## Rh [Fm-3m]
PBEsol on rescaled r²SCAN geometries results
remark: not checked against measurements
area-normalized bulk ballistic conductance G_bal/A along [10-1] at 300 K: 2.33 ×10¹⁵ S/m²

## Ru(CH3C(O)CHC(CH2)O)(acac)2 adsorbed on Ru(0001) precovered with 15.7 Si per nm², 1.59 nm² cell, acac: acetylacetonate
rev-vdW-DF2 results
remark: the search may have missed a lower arrangement of the layer
net charge of the adsorbed species by Bader analysis: -4.08 e
ΔWF on adsorption: -1.07 eV
highest harmonic vibrational frequency of the adsorbate: 3167 cm-1

## amorphous InGaZnO4 with a low mass density of 4.75 g cm⁻³, nearest metal to an H on metal at interstitial H (charge -1)
LAK ΔSCF on r²SCAN geometries results
remark: not checked against measurements; a learned potential made the glass; without the cell's charged background, about 0.2 eV higher per unit of positive charge; most sites include a lasting rearrangement of the glass; most sites probably have a lower form
Zn 2p binding energy minus its mean value in the defect-free film (averaged over 7 Zn sites): -0.22 eV
minimum Zn 2p core-level binding-energy shift over 7 Zn sites (relative to the Zn mean in the defect-free film): -0.67 eV
maximum ΔE_B(Zn 2p) over 7 Zn-occupied sites, referenced to the mean for Zn in the defect-free film: 0.70 eV

## C [Fd-3m], N_i center, defect charge of -1
r2SCAN results
remark: such values missed their lab check
C 1s E_B(defective) − E_B(pristine) in the initial-state picture for an atom 1.3 Å from the defect centre: -5.13 eV
initial-state C 1s core-level binding-energy shift relative to the perfect crystal, averaged over 2 atoms 1.4 Å from the defect center: -0.71 eV
carbon 1s initial-state chemical shift in binding energy, referenced to the perfect lattice and averaged over the 2 atoms in the lower-valued of 2 distinct sets lying 2.2 Å from the centre of the defect: -1.96 eV
mean C 1s BE shift vs. defect-free bulk in the initial-state approximation (4 atoms 2.2 Å from the defect centre, higher-valued of 2 groups at this distance): -0.99 eV
initial-state C 1s core-level binding-energy shift relative to the perfect crystal, averaged over 2 atoms 2.4 Å from the defect center: -0.72 eV
initial-state C 1s core-level binding-energy shift relative to the perfect crystal, averaged over 2 atoms 2.5 Å from the defect center: -0.50 eV

## a-In-Ga-O (cation ratio In:Ga = 3:1), In atom (bonded to 5 O and 1 H; to 6 O without the defect; 1.97 Å from the defect) at an O vacancy holding one H (charge -1; as H on metal; the missing O was bonded to 2 In and 2 Ga; nearest metals Ga at 2.0 Å, In at 2.2 Å, In at 2.4 Å, Ga at 2.5 Å and Ga at 3.3 Å)
LAK on r²SCAN geometries results
remark: such values missed their lab check, which had only other elements; a learned potential made the glass; it may ionize in a larger cell; metals trap two of the electrons, and in HSE06 such forms are almost never as stable as charge +1; includes a lasting rearrangement of the glass
C_Q(¹¹⁵In): -157 MHz

## native oxide of tungsten, modeled as amorphous WO3 with 4.1 OH per nm², MoCl5 adsorbed on a full inhibitor layer of bis(dimethylamino)dimethylsilane (bound by SiMe2(NMe2)2 + 2 H* → SiC4H13N* + C2H7N; 2.0 per nm²), less one molecule per cell,, in-plane cell area 1.46 nm²
transition-state theory on r²SCAN+rVV10 results
remark: not checked against measurements; one patch of a glass that a learned potential made; with estimated vibrations
Arrhenius desorption activation energy of the intact molecule at 400 °C: 1.77 eV
log10 of the pre-exponential factor for molecular desorption in s⁻¹ at 400 °C: 17.3
log10 of the rate constant for non-dissociative desorption in s⁻¹ at 250 °C: 0.2
log10 of the rate constant for non-dissociative desorption in s⁻¹ at 400 °C: 4.1
log10 of the rate constant for non-dissociative desorption in s⁻¹ at 550 °C: 6.5

## reaction H2* + O* → OH* + H* on Mo(110) precovered with 8.0 O per nm², slab cell with a surface area of 1.12 nm²
rev-vdW-DF2 results
remark: not checked against measurements
reaction energy with each species adsorbed separately: -0.21 eV

## gaseous V(NEtMe), name: (ethylmethylamido)vanadium
ωB97M-V//ωB97X-D3(BJ) results
weight of V-centered 4s orbitals in the vertical-ionization hole orbital: 71 %
weight of V-centered 3d orbitals in the vertical-ionization hole orbital: 23 %
fraction of the orbital vacated by vertical ionization not spanned by the occupied free-atom shells: 5 %
rms radius of the hole orbital for vertical ionization: 1.8 angstrom

## amorphous-phase Ga2O3, Ga atom (neighbours O at 1.87, 1.89, 1.92, 1.94 and 2.06 Å; nearest metal Ga at 2.89 Å; 4.52 Å from the defect) at an O vacancy (charge +1; the missing O was bonded to 2 Ga; nearest metals Ga at 1.9 Å, Ga at 2.9 Å, Ga at 3.1 Å, Ga at 3.4 Å and Ga at 3.5 Å)
r2SCAN results
remark: a learned potential made the glass; this form is never the stable one in HSE06
s contribution to the local spin moment in the PAW sphere: 0.002 electrons
spin-up minus spin-down p occupancy of the atom's PAW sphere: 0.000 electrons
d-orbital spin population in the atom's PAW sphere: 0.001 electrons

## gaseous InHF2, name: difluorohydridoindium
ωB97M-V//ωB97X-D3(BJ) results
remark: not checked against measurements
vertical IE: 12.75 eV
adiabatic IP (cation undergoes rearrangement): 8.92 eV
electron affinity at the fixed neutral geometry: 0.16 eV
AEA: 1.50 eV
anion vertical electron detachment energy (VEDE): 2.54 eV

## wurtzite AlN [P63mc], vacancy of Al next to interstitial H, charge 0, spin 1, about Cs symmetry, nucleus: N with 3 Al at 1.87 to 1.89 Å, with the most spin, mean of 2 alike
DD-PBE0 on HSE06 geometries results
a_iso(¹⁴N): 13.7 MHz
¹⁴N dipolar HFCC A_dip (A∥ = A_iso + 2A_dip): 17.4 MHz
¹⁴N nuclear quadrupole coupling constant: 5.18 MHz
Voronoi spin population of the atom: 0.759 electrons

## Cl-terminated Si(100)-(2×1), one Cl per dimer atom, etch step Cl(g) → Cl (on the site's own Si), with the surface's Ge-Si (the named bond) parted (the first reaction of Cl• near the Si-Ge back bond of (*Ge)(*Si)SiCl2; once the site has reacted with 1 Cl2; Ge in place of one of the site's Si neighbours), 1.18 nm² slab cell
transition-state theory on RPBE//r²SCAN+rVV10 results
remark: r2SCAN+rVV10 missed its lab check on barriers; another bond may react more easily; includes the strain of a crowded layer; semilocal DFT tends to lower or remove radicals' barriers; the path was followed in a higher electronic state; the saddle may be that of another motion
base-10 logarithm of the forward rate constant in s⁻¹ at 25 °C, with the adsorbed state as the initial state: 6.8
base-10 logarithm of the forward rate constant in s⁻¹ at 250 °C, with the adsorbed state as the initial state: 9.1

## IrFCl2⁻ formation by electron attachment to gas-phase IrFCl3 with loss of a neutral chlorine atom
r²SCAN-D4//ωB97X-D3(BJ) results
remark: not checked against measurements
0 K thermochemical limit for the reaction: -0.15 eV

## CCCC* dissociation into CCC* and C* on the Co/Si-terminated CoSi(100) surface
RPBE//rev-vdW-DF2 results
remark: the surface itself rearranges
activation energy (E_a) relative to the adsorbed reactant state: 1.29 eV

## the gas-phase dissociative ionization e⁻ + ZnEt(NHtBu) → ZnEt⁺ + NHtBu + 2 e⁻
ωB97M-V//ωB97X-D3(BJ) results
remark: not checked against measurements
0 K thermochemical limit for the reaction: 10.31 eV

## bare C54-TiSi2(001), F atom (bonded to C, and to Ti of the surface) of intact adsorbed hexafluoroacetylacetone (enol), coverage 0.64 per nm²
r²SCAN ΔSCF on r²SCAN+rVV10 geometries results
remark: not checked against measurements; the thin slab distorts; the surface is metastable, as it has a lower form
core-level F 1s binding-energy shift (relative to F bonded to C in gaseous Hhfac, 1.34 Å from its heavy neighbour, after adding the adsorbate-free surface's work function): -2.33 eV
initial-state part of the F 1s shift (relative to F bonded to C in gaseous Hhfac, 1.34 Å from its heavy neighbour, after adding the adsorbate-free surface's work function): 0.33 eV
final-state (screening) part of the F 1s shift (relative to F bonded to C in gaseous Hhfac, 1.34 Å from its heavy neighbour, after adding the adsorbate-free surface's work function): -2.66 eV

## bare monoclinic HfO2(-111), C atom (in C2H6N; bonded to 3 H and N; C-N 1.46 Å) of reacted SiMe2(NMe2)2 (split into C4H12NSi (on Hf and O) and C2H6N (on Hf)), coverage 0.76 per nm²
PBEsol ΔSCF on r²SCAN+rVV10 geometries results
remark: not checked against measurements; other products may be lower
C 1s XPS chemical shift vs. C bonded to 3 H and one N in gas-phase BDMADMS: -0.83 eV

## SiO2(0001) (α-quartz, initially bare, Si-O-Si terminated) after O → 2 Cl substitution at 3.5 sites/nm², reaction O(surface) + 2 HCl(g) → 2 Cl(surface) + H2O(g), 1.44 nm² slab cell
RPA@PBEsol//r²SCAN+rVV10 results
remark: not checked against measurements; a rebuilt layer, which a real surface needn't reach
integral reaction energy at this coverage, averaged from zero coverage: 0.26 eV

## fluorinated monoclinic ZrO2(-111), with 18.0 F per nm²
HSE06//r²SCAN+rVV10 results
remark: the surface is metastable, as it has a lower form; a thin slab's edges, which may be those of its other face
absolute VBM position (vacuum level = 0): -10.42 eV
E_CBM − E_vac: -4.66 eV

## gas-phase dissociative electron attachment e⁻ + MoCl(OMe) → Mo(OMe)⁻ + Cl
ωB97M-V//ωB97X-D3(BJ) results
remark: not checked against measurements
0 K thermochemical limit for the reaction: 3.60 eV

## adlayer of CH3C on Si-terminated IrSi(011) (axes b < a < c), slab cell with a surface area of 1.57 nm²
r²SCAN+rVV10//rev-vdW-DF2 results
remark: not checked against measurements; the surface itself rearranges; lies above a mixture of thinner and denser layers in rev-vdW-DF2
average formation energy per adsorbed species at 8.3 per square nanometre, relative to CH4 and H2 in the gas phase: 2.65 eV

## clean NiSi(010) surface (indexed in Pnma with b as the shortest axis), Cl atom (bonded to Si, and to Ni of the surface) of intact adsorbed SiMe3Cl, coverage = 0.89/nm2
RPBE ΔSCF on r²SCAN+rVV10 geometries results
remark: its lab check passed, but had no case like this; the thin slab distorts; the surface is metastable, as it has a lower form; at best metastable, as a reacted form is lower
Cl 2p3/2 core-level binding energy relative to E_F (calibrated against one experimental peak): 199.93 eV

## initially bare bixbyite In2O3(111), after replacing 10.1 O per nm² by S, reaction O(surface) + H2S(g) → S(surface) + H2O(g), 1.78 nm² slab cell
HSE06//r²SCAN+rVV10 results
remark: not checked against measurements; a rebuilt layer, which a real surface needn't reach
integral reaction energy at this coverage, averaged from zero coverage: -0.72 eV
interval-averaged reaction energy (coverage from 6.8/nm² to the current coverage): -0.32 eV

## 4H-SiC [P63mc], B_Si center, 4H polytype, charge -1, C3v symmetry, local vibrational mode: the 3rd highest of 3, mostly of atoms other than the defect's B, in a phonon gap
r2SCAN results
remark: its lab check passed, but had no case like this
isotopic shift Δν in the harmonic approximation (¹⁰B relative to ¹¹B at the B atom of the defect): 2.5 cm-1
isotopic shift Δω in the harmonic approximation (¹³C relative to ¹²C at a site 1.79 Å from the B of the defect): -12.5 cm-1

## isolated Cu adatom at an Mn-alloyed close-packed step edge on Cu(100) (Mn in alternate edge sites)
transition-state theory on PBEsol results
remark: the same calculation in r2SCAN+rVV10 missed its lab check on barriers; the added element's arrangement is assumed
per-path rate constant for interlayer hopping down the step at 25 °C: 0.045 s⁻¹
per-path rate constant for interlayer hopping down the step at 100 °C: 29 s⁻¹
per-path rate constant for interlayer hopping down the step at 250 °C: 46000 s⁻¹
per-path rate constant for interlayer hopping down the step at 400 °C: 2.7e+06 s⁻¹

## Zr5Al3C [P63/mcm], r2SCAN structure
r²SCAN + Boltzmann transport with a constant mean free path results
remark: this method missed its lab check; the bands' parts of the mean Hall coefficient nearly cancel, so unequal scattering could change even its sign; so anisotropic that a polycrystal's value can lie far from the mean
low-field Hall coefficient R_0 for H ∥ a at T = 295 K: -4.55 ×10⁻¹⁰ m³/C
normal Hall coefficient at 295 K in a weak magnetic field parallel to c (negative for n-type conduction): 14.8 ×10⁻¹⁰ m³/C
direction-averaged ordinary low-field Hall coefficient R_H at 295 K (negative for electrons): 1.91 ×10⁻¹⁰ m³/C

## isolated neutral C–Sc diatomic system, lowest electronic state found, unrestricted calculation
scalar-relativistic r²SCAN results
net number of unpaired electrons at 0.9 Å: 1
net number of unpaired electrons at 1 Å: 1
net number of unpaired electrons at 1.1 Å: 1
net number of unpaired electrons at 1.2 Å: 1
net number of unpaired electrons at 1.3 Å: 1
net number of unpaired electrons at 1.4 Å: 1

## clean α-Al2O3(0001) surface, ordered monolayer of C6H6O (R-OH → RO* + H*, R = phenyl, H* on a surface anion), Γ = 3.41 molecules nm⁻², 2/cell
rev-vdW-DF2 results
remark: this kind of calculation missed its lab check
z_max(molecules) − z_max(uncoated surface), excluding H atoms: 4.5 angstrom

## As2Se3 [C2/m], interstitial C
DD-RSH-CAM results
remark: a lower state may be missing; this method missed its lab check
lowest stable charge state: -2 e

## an isolated pair of neutral Sr and Ag atoms, lowest electronic state found
scalar-relativistic r²SCAN results
highest occupied one-electron energy level at an internuclear separation of 0.7 Å: -3.02 eV
highest occupied one-electron energy level at an internuclear separation of 0.8 Å: -2.89 eV
highest occupied one-electron energy level at an internuclear separation of 0.9 Å: -2.72 eV
highest occupied one-electron energy level at an internuclear separation of 1 Å: -2.71 eV
highest occupied one-electron energy level at an internuclear separation of 1.1 Å: -2.73 eV
highest occupied one-electron energy level at an internuclear separation of 1.2 Å: -2.72 eV

## amorphous SiO2 network averaging 1/6 OH group per Si atom (model stoichiometry Si36O75H6), reaction Si-OH + HF → Si-F + H2O of one molecule with one Si-OH bond, at one typical 1.61 Å bond of the attacked SiO4 unit, leaving O attached to 1 H and 1 Si, its other bond at 124° to this one
r²SCAN+rVV10 results
remark: the glass is a bond-switching model
computed HOMO–LUMO gap at Γ of the initial molecule-free cell: 6.13 eV
computed zone-centre energy gap of the cell before the neighbouring molecule reacts: 6.21 eV
computed Γ-point electronic gap of the cell in the reaction's final state: 6.19 eV

## gaseous Se(vinyl)Cl, name: chloro(vinyl)selenium
ωB97M-V//ωB97X-D3(BJ) results
Se(4p) character of the attached electron's orbital at the anion's equilibrium geometry: 64 %
Cl(3p) character of the attached electron's orbital at the anion's equilibrium geometry: 30 %
excess-electron orbital RMS radius (optimised anion): 2.0 angstrom